DFT results

crystal	system	theory	remark	result
amorphous InGaZnO4	In atom (bonded to 6 O at 2.10 to 2.38 Å), defect-free, quenched sample 3	LAK on r²SCAN geometries	such values missed their lab check, which had only other elements; a learned potential made the glass	C_Q(¹¹⁵In) -107 MHz
amorphous InZnO_x (In/Zn = 1/5)	Zn atom (bonded to 4 O; 4.00 Å from the defect) at an O vacancy holding two H (charge +2; as one H on metal and a hydroxyl; the missing O was bonded to 1 In and 3 Zn; nearest metals Zn at 1.9 Å, Zn at 2.2 Å, In at 2.3 Å, Zn at 2.8 Å and Zn at 3.1 Å)	DFT-r2SCAN	not checked against measurements; a learned potential made the glass; without the cell's charged background, about 0.2 eV higher per unit of positive charge; with the core hole its sign may differ	initial-state ΔBE(Zn 1s) vs. the Zn mean in the defect-free film -0.04 eV; ΔEB(Zn 1s, initial state) with respect to the same site in the defect-free cell 0.05 eV
bond scission of adsorbed SiHBr that gives SiBr* and H* on molybdenum (321)	-	r²SCAN+rVV10//rev-vdW-DF2	the same calculation in rev-vdW-DF2 missed its lab check; the path may rise further; only an estimate, as no saddle converged; the top lies below the separated reactants or products	energy barrier for the surface reaction from the adsorbed initial state 0.14 eV
hydroxylated (-111) surface of monoclinic HfO2 with 2.3 terminal and 2.3 bridging OH groups per nm²	Hf atom (in C4H13HfN2O; bonded to O and 2 N, and to 2 O of the surface) of the adsorbed product of the step O-Hf(NMe2)3* + H2O → O-Hf(NMe2)2(OH)* + HNMe2 (earlier: Hf(NMe2)4 binds at O-H and loses NMe2 as HNMe2), coverage 0.76 per nm²	HSE06 ΔSCF on r²SCAN+rVV10 geometries	its lab check passed, but had no case like this; the product may have lower forms; less sure for a transition metal in a compound	ΔBE(Hf 4f7/2) vs. the substrate peak -0.38 eV
Sn-N bond-breaking reaction in wet etching of an oxidized tin nitride surface (modeled as the cluster Sn(OH)3-NHSn(OH)3) by aqueous OH⁻	3 further explicit waters, etchant at 1 mol/L, hydrolysis	ωB97M-V/C-PCM//B3LYP-D4	this method missed its lab check; includes the metal's uptake of water; the metal may hold too few waters; forms with a further bridge, which can be much lower, were left out	Gibbs energy change ΔG for forming the prereaction complex from the separated reactants at 25 °C -155.6 kJ mol⁻¹; Gibbs energy of activation Δ‡G from separated reactants (tin–nitrogen bond cleavage, T = 25 °C) -101.4 kJ mol⁻¹; G(product complex) − G(separated reactants) at 25 °C -149.2 kJ mol⁻¹
amorphous SiO2 surface with an OH density of 4.1 nm⁻²	methoxytrimethylsilane adsorbed, 1.45 nm² cell	transition-state theory on ωB97M-V//r²SCAN+rVV10	not checked against measurements; one patch of a glass that a learned potential made; the slab has a lower form	molecular desorption activation energy from the local Arrhenius slope at 250 °C 0.98 eV; log10 of the molecular desorption rate constant in s⁻¹ at 150 °C 6.5; log10 of the molecular desorption rate constant in s⁻¹ at 250 °C 8.8; log10 of the molecular desorption rate constant in s⁻¹ at 350 °C 10.3; log10 of the molecular desorption rate constant in s⁻¹ at 450 °C 11.3
ZrCp(NMe2)3 adsorbed on amorphous Al2O3 with 7.2 OH per nm²	coverage 0.45 per nm², reacted: ZrC11H24N3 (with H from the surface, on O)	rev-vdW-DF2//r²SCAN+rVV10	not checked against measurements; one small patch, and a learned potential made the glass; the surface is metastable, as it has a lower form; other products may be lower	E_ads for reactive adsorption from the gas phase (negative if exothermic) -2.15 eV
rebonded SB steps on clean Si(001)-(2×1)	reaction SiH3Cl(g) → SiH2Cl* + H* (dissociative adsorption) at two neighbouring rebonded atoms at a step's foot (bare Si and bare Si), 4.73 nm² cell	HSE06-D3(BJ)//r²SCAN+rVV10	not checked against measurements; a structure isn't fully relaxed; the steps were kept buckled, though a level form with spins is lower in some methods	reaction energy ΔE, separated reactants → product -2.58 eV